{"compound": "interstitial Si near the interface of Si4O5N2 on Si(001)", "system": "0.3 Å from interface 1 on the a-Si4O5N2 side, q = +2: 1 N + 3 Si neighbours, q = -2: 1 O + 2 Si neighbours", "method": "TASK", "remark": "one site in one model; one charge is only metastable; includes a wider rearrangement of the stack; the defect moves or rebonds away from this site; the same calculation in HSE06 missed its lab check", "transition level above valence band of Si (0/-2) [eV]": 2.08}